First-principles data

tetragonal Zn2NiCu (P4/mmm)
functional: r2SCAN+rVV10
near-Fermi-level density of states (DOS, window half-width ≈ 0.2 eV): 0.372 states/eV per atom
⟨vF⟩: 7.126 10⁵ m/s

tetragonal MoNi3 (I4/mmm), with the lattice vectors of MoPt3
functional: DFT-r2SCAN
near-Fermi-level density of states (DOS, window half-width ≈ 0.2 eV): 0.889 states/eV per atom
⟨vF⟩: 2.531 10⁵ m/s
spin polarization around the Fermi energy: 15.69 %
largest atomic spin magnetic moment: 0.408 Bohr magnetons

CoNi3Pt2 (P3m1)
functional: PBEsol+SOC
near-Fermi-level density of states (DOS, window half-width ≈ 0.2 eV): 1.436 states/eV per atom
largest atomic spin magnetic moment: 1.789 Bohr magnetons
maximum magnitude of the site-projected orbital moment: 0.104 Bohr magnetons

tetragonal La2Bi (I4/mmm)
functional: DFT-HSE06
near-Fermi-level density of states (DOS, window half-width ≈ 0.2 eV): 1.089 states/eV per atom

rhombohedral CoPt2Al4 (R-3m)
functional: DFT-r2SCAN
near-Fermi-level density of states (DOS, window half-width ≈ 0.2 eV): 0.150 states/eV per atom

hexagonal CrS (P63/mmc)
functional: LDA (VWN)
remark: not the ground state
near-Fermi-level density of states (DOS, window half-width ≈ 0.2 eV): 0.752 states/eV per atom
spin polarization around the Fermi energy: 39.41 %
largest atomic spin magnetic moment: 3.235 Bohr magnetons
expt.: CrS (C2/c): ordered moment = 3.4 μB (for Cr, 77 K)

tetragonal BaRhCoP2 (I-4m2)
functional: TASK
near-Fermi-level density of states (DOS, window half-width ≈ 0.2 eV): 0.797 states/eV per atom

hexagonal V4N2AsSb (P-6m2)
functional: DFT-r2SCAN
near-Fermi-level density of states (DOS, window half-width ≈ 0.2 eV): 0.857 states/eV per atom

delta-Pd2Al3 (P-3m1), at 1.5 GPa
functional: optB88-vdW
near-Fermi-level density of states (DOS, window half-width ≈ 0.2 eV): 0.238 states/eV per atom

tetragonal CaPdGa6 (P4/mmm), with the lattice vectors of CaPdAl6
functional: DFT-HSE06
near-Fermi-level density of states (DOS, window half-width ≈ 0.2 eV): 0.251 states/eV per atom

trigonal Hf2TaSe3Te3 (P3m1), -3% biaxial strain parallel to (0001)
functional: DFT-r2SCAN
near-Fermi-level density of states (DOS, window half-width ≈ 0.2 eV): 0.402 states/eV per atom

orthorhombic GeNb3C3Sn (Amm2)
functional: DFT-PBEsol
near-Fermi-level density of states (DOS, window half-width ≈ 0.2 eV): 0.393 states/eV per atom
Hill shear modulus: 28.14 GPa
Young's modulus E in the Hill approximation: 78.82 GPa
polycrystalline Poisson's ratio ν (Hill average): 0.401
vL (polycrystal): 5.177 km/s
vt (polycrystal): 2.107 km/s

tetragonal CaZnPtGe2 (I-4m2)
functional: DFT-HSE06
near-Fermi-level density of states (DOS, window half-width ≈ 0.2 eV): 0.293 states/eV per atom

LaCaCu2Ga2 (P-3m1), on the lattice of SrCaCu2Ga2
functional: DFT-HSE06
near-Fermi-level density of states (DOS, window half-width ≈ 0.2 eV): 0.639 states/eV per atom

tetragonal Pt2Ni2GeSi (P4mm)
functional: LAK
near-Fermi-level density of states (DOS, window half-width ≈ 0.2 eV): 0.134 states/eV per atom

tetragonal Cr2Mn3Al (P4/mmm), +3% biaxial strain parallel to (001)
functional: DFT-r2SCAN
near-Fermi-level density of states (DOS, window half-width ≈ 0.2 eV): 0.499 states/eV per atom
strain energy: 31.72 meV atom⁻¹
mean in-plane normal stress in the tension-positive convention: 14.49 GPa